Computed values

According to finite-field PBEsol, those unreacted O-H bonds that were held in place (1 per cell) around the step O-MoOCl3* + H2O → O-MoOCl2(OH)* + HCl (earlier: MoOCl4 binds at O-H and loses Cl as HCl) on (101) surface of α-cristobalite SiO2 with 4.9 Q³ silanols/nm² (in-plane cell area of 1.6 nm²) (remark: not checked against measurements; each bond is taken as a local mode) has a total IR absorption intensity of these bonds' stretches in the step's initial state (E-field along the surface normal) of 2 km/mol.